r2SCAN gives Co2Ag2CuRu in No. 12 (remark: doubtful: the cell and its end members may not have kept one structure) a mixing enthalpy with respect to P2/m CoAgCu and P2/m CoAgRu of 5.748 meV per atom.